DFT results

AuSr2Sb (Fm-3m, No. 225), temperature: 300 by Boltzmann equation in PET-MAD, on a structure that the potential relaxed and DFT didn't => mean frequency-normalised phonon linewidth at room temperature from MLIP-based Boltzmann transport 10.45 %